First-principles data

Formula	Symmetry	Functional	Percent change in lattice parameter a per 1% change in volume	Relative change in lattice constant b (%) for a volume expansion of 1%	Percent change in lattice parameter c per 1% change in volume
MgFeSi2O6	C2/c	r²SCAN+U	0.27	0.47	0.32
Sr2ZnRuO6	C2/m	r2SCAN	0.33	0.35	0.29